DFT results

* FeCoP4 (space group P2/m): DFT (r2SCAN) lattice constant a 4.882 Å, b lattice parameter 2.810 Å, c-axis length 5.605 Å
* Ba5Pd2Au (space group Fmmm): DFT (r2SCAN) lattice constant a 12.01 Å, b lattice parameter 12.01 Å, c-axis length 16.05 Å
* Co7NiCu4 (space group P3m1), Pt_Co defect (site 5 of 7), dopant: Pt, 3.57%: DFT (PBEsol) lattice constant a 2.478 Å, c-axis length 24.39 Å, mean dopant-site bond length (CN = 12) 2.492 Å, change in average atomic volume 1.219 %
* chalcopyrite ZnSnAs2, W_Zn defect, substitution level 1/8: DFT (r2SCAN) lattice constant a 5.885 Å, c-axis length 11.80 Å, mean dopant-site bond length (CN = 4) 2.418 Å, change in average atomic volume 0.948 %